Computed values

clean (101̄0) surface of AlN, surface Al atom (bonded to 3 N, and to W of the adsorbate; 0.1 Å above the adsorbate-free surface's top heavy atom) beside reacted W(CO)6 (split into C6O5W (on Al and N) and O (on Al)), coverage 1.08 per nm² by r2SCAN ΔSCF on r2SCAN+rVV10 geometries (remark: its lab check passed, but had no case like this; its calibration, in a metal, may not carry over; other products may be lower) → Al 2p3/2 binding energy (referenced to the vacuum level of the adsorbate-free surface, calibrated to one measured line) 78.66 eV
clean α-Al₂O₃(11̄02), surface Al atom (bonded to 5 O, and to O of the adsorbate; 0.1 Å below the adsorbate-free surface's top heavy atom; one of 2 alike) beside intact adsorbed acetic acid, coverage 0.82 per nm² by PBEsol ΔSCF on r2SCAN+rVV10 geometries (remark: its calibration, in a metal, may not carry over; at best metastable, as a reacted form is lower) → Al 2p3/2 binding energy (referenced to the vacuum level of the adsorbate-free surface, calibrated to one measured line) 78.96 eV